Computed values

gaseous MoSF2⁺, doublet, cation of: difluorosulfidomolybdenum; ωB97X-D3(BJ); Mo-S distance 2.023 Å; Mo-F distance (center to ligand) 1.789 Å; F-Mo-F angle 127 degrees; F-Mo-S angle 109 degrees
gaseous MoSF, name: fluorosulfidomolybdenum; ωB97X-D3(BJ); Mo-S distance 2.086 Å; Mo-F distance 1.884 Å; F-Mo-S angle 141 degrees